Relaxed structures from a DFT study of the aqueous cleavage of the Si-O bond of Si(OH)F2-OH by water; 3 further explicit waters

They can include metastable forms and fragments. Learned potentials proposed many of the starting structures.

The reactants' complex (2 F, 10 H, 6 O and 1 Si atoms, singlet), relaxed in B3LYP-D4 in a continuum of water:
19
pbc="F F F"
O 0.318 1.319 1.129
Si 1.586 0.446 1.593
F 1.982 0.773 3.111
F 2.837 0.994 0.751
O 1.446 -1.144 1.489
O -1.434 -0.452 -1.504
O -0.058 1.897 -1.628
O -2.061 0.277 1.06
O 0.381 -2.274 -0.602
H -0.614 0.92 1.182
H 1.044 -1.581 0.668
H -2.038 -0.611 -2.245
H -0.955 0.393 -1.705
H 0.184 1.843 -0.68
H 0.786 1.87 -2.104
H -2.168 -0.492 1.641
H -2.001 -0.09 0.144
H 1.042 -2.437 -1.292
H -0.275 -1.652 -1.008

The products' complex (2 F, 10 H, 6 O and 1 Si atoms, singlet), relaxed in B3LYP-D4 in a continuum of water:
19
pbc="F F F"
O 0.526 -1.445 -0.804
Si -0.696 -2.211 -0.092
F -1.198 -3.445 -0.983
F -0.079 -2.914 1.21
O 0.12 0.735 -2.158
O -1.791 1.066 1.228
O -1.992 -1.339 0.254
O 2.264 0.023 0.888
O 0.55 2.03 0.214
H 0.339 -0.64 -1.393
H 0.219 1.359 -1.398
H 1.808 -0.608 0.293
H -0.942 1.475 0.921
H -1.735 1.057 2.196
H -1.907 -0.41 0.647
H -0.795 0.839 -2.461
H 3.173 0.074 0.554
H 1.273 1.422 0.516
H 0.865 2.934 0.367

An intermediate (2 F, 10 H, 6 O and 1 Si atoms, singlet), relaxed in B3LYP-D4 in a continuum of water:
19
pbc="F F F"
O 0.865 1.568 1.737
Si 1.479 0.524 0.609
F 2.418 -0.733 1.064
F 2.844 1.476 0.304
O 0.039 -0.562 1.008
O -1.626 0.935 -1.805
O -2.332 0.467 0.774
O 0.992 0.534 -0.987
O -0.124 -2.796 -0.361
H 1.379 2.381 1.85
H -0.682 0.745 -1.593
H -1.902 0.219 -2.398
H -2.231 0.708 -0.184
H -2.445 1.308 1.244
H -0.886 -0.14 0.982
H 0.336 -3.539 0.061
H 1.58 1.03 -1.578
H 0.308 -2.696 -1.224
H -0.013 -1.429 0.498

An intermediate (2 F, 10 H, 6 O and 1 Si atoms, singlet), relaxed in B3LYP-D4 in a continuum of water:
19
pbc="F F F"
O 0.757 -0.085 1.298
Si -0.538 0.966 1.248
F -0.176 2.538 0.987
F -0.534 1.21 2.922
O -2.11 0.448 1.214
O -0.567 0.791 -0.591
O 0.799 -2.523 -0.028
O -1.198 -1.528 -1.572
O 1.63 1.462 -1.858
H 1.111 -0.231 2.189
H -2.528 0.383 2.085
H -0.871 -0.099 -0.975
H 0.274 1.06 -1.075
H 0.878 -1.661 0.445
H 1.63 -2.622 -0.517
H -2.055 -1.861 -1.263
H -0.515 -2.043 -1.069
H 1.611 2.382 -2.167
H 2.404 1.413 -1.274

An intermediate (2 F, 10 H, 6 O and 1 Si atoms, singlet), relaxed in B3LYP-D4 in a continuum of water:
19
pbc="F F F"
O 1.738 2.325 -1.121
Si 1.188 0.79 -0.775
F 2.675 0.086 -1.292
F -0.288 1.471 -0.237
O 1.386 0.111 0.769
O 0.318 -0.125 -1.89
O -1.972 1.103 1.883
O -1.445 -1.871 -0.649
O -0.697 -1.118 1.678
H 2.636 2.342 -1.482
H 2.207 -0.395 0.869
H 0.881 -0.665 -2.464
H -0.856 -1.284 -1.185
H -1.488 1.434 1.096
H -2.908 1.092 1.627
H -1.204 -2.778 -0.897
H -1.047 -1.523 0.795
H 0.185 -0.676 1.405
H -1.308 -0.318 1.868
